Computed values

| compound | space group | system | experiment | theory | remark | result |
|---|---|---|---|---|---|---|
| Cu2Al3 (10-10) surface | No. 164 | 14.4 Å film | - | PBE+D3(BJ) | - | work function 4.6 eV |
| HfZrN2 | P-6m2 | (11-20) surface, 7.9 Å film | - | GGA-PBE | - | work function 3.8 eV |
| InGaAl2P4 | No. 160 | - | - | PET-OMAD-S (machine-learned potential) | - | cell volume per atom 22 A^3/atom |
| LaLuO3 | P3m1 | - | LaLuO3 (perovskite, Pnma): optical gap = 5.6 eV | GGA-PBE | - | calculated band gap 4.1 eV |
| Mg6SeSTe4 | No. 12 | neutral sulfur self-interstitial, 36-atom cell | - | PBE0 | - | calculated maximum gap around the Fermi energy 2.137 eV; calculated HOMO-LUMO gap 2.137 eV |
| ScCoSn | No. 69 | - | - | GGA-PBEsol | - | cell volume per atom 17 A^3/atom |
| Na4TlCl4Br | R-3m | (11-20) surface, 6.1 Å film | - | GGA-PBEsol | - | calculated band gap 2.8 eV |
| In2SSe2 | No. 8 | - | - | PBE+D3(BJ) | doubtful | harmonic mean of the directional hole effective masses 0.713 m_e |